Simulation summary

P at the Σ3(112)[1-10] symmetric tilt GB in fcc Rh, interstitial, 1.41 solute atoms per nm²; DFT (r2SCAN); shortest P-Rh distance 2.19 Å; Bader charge of the P solute 0.24 e; expansion normal to the boundary, relative to the clean one 0.15 Å